GFN1-xTB (tight binding) run on monoclinic ordered WSe1.5S0.5 (space group Cm), (100) plane strained biaxially by +3% finished: harmonic average of the effective mass of holes over crystal directions = 0.568 m0, strain energy = 20.46 meV per atom, half-trace of the in-plane stress tensor (compression negative) = 5.721 GPa
PBEsol run on ordered In0.5Ga0.5S, sheet, biaxially strained in plane by -1% (remark: doubtful) finished: harmonic average of the effective mass of holes over crystal directions = 2.578 m0
PBE run on rhombohedral InScO3 (space group R32) finished: harmonic average of the effective mass of holes over crystal directions = 1.455 m0
PBEsol run on rhombohedral GaInSc2O6 (space group R3), (0001) plane strained biaxially by +1% (remark: doubtful) finished: harmonic average of the effective mass of holes over crystal directions = 2.326 m0
PBE run on monoclinic ZnHgCd4S6 (space group Cm), pressurized to 4 GPa finished: harmonic average of the effective mass of holes over crystal directions = 0.269 m0
PBE run on monoclinic ordered Ga0.25Al0.75As (space group Pm) finished: harmonic average of the effective mass of holes over crystal directions = 0.213 m0
r²SCAN run on B1 CaTe finished: harmonic average of the effective mass of holes over crystal directions = 0.352 m0
PBEsol run on tetragonal NiKPS4 (space group P4_2/mnm), (001) biaxial strain, ε_∥ = +3%, ε_⊥ = 0 (remark: doubtful) finished: harmonic average of the effective mass of holes over crystal directions = 4.444 m0
PBE run on Al3PAsSb (space group P3m1) finished: harmonic average of the effective mass of holes over crystal directions = 0.243 m0, G_Hill = 36.92 GPa, Hill-averaged Young's modulus = 92.72 GPa, C11 = 117.7 GPa, C12 = 37.54 GPa
revTPSS run on triclinic Si3GeN4SeO (space group P1) (remark: doubtful) finished: harmonic average of the effective mass of holes over crystal directions = 1.790 m0
r²SCAN run on monoclinic GeC3O8 (space group C2) finished: harmonic average of the effective mass of holes over crystal directions = 2.095 m0
PBEsol run on orthorhombic Si2GeO6 (space group C222), (100) plane strained biaxially by -1.2% (remark: doubtful) finished: harmonic average of the effective mass of holes over crystal directions = 2.732 m0
PBE run on tetragonal NaLuSSe (space group I4_1md), uniaxially strained by +1.5% along [110] finished: harmonic average of the effective mass of holes over crystal directions = 0.431 m0, strain energy = 1.330 meV per atom, σ_uniaxial (tensile > 0) = 1.232 GPa
PBE run on tetragonal SnZrSr2O6 (space group I4/m), (110) plane strained biaxially by +1% (remark: doubtful) finished: harmonic average of the effective mass of holes over crystal directions = 2.121 m0
LDA run on rhombohedral Cd5Mg3Se2Te6 (space group R3m) finished: harmonic average of the effective mass of holes over crystal directions = 0.254 m0
mBJ run on orthorhombic Hg2CdS3 (space group Imm2) finished: harmonic average of the effective mass of holes over crystal directions = 0.350 m0